DFT results

At the r2SCAN level, boron nitride (BN) in F-43m (shear strain of +1.5% between the [110] and [001] directions) shows an E(ε) − E(0) of 1.929 meV per atom and a shearing stress of 6.992 GPa. According to TPSS, Rh2TaMg in P4/mmm has an enthalpy of formation of -0.52 eV atom⁻¹.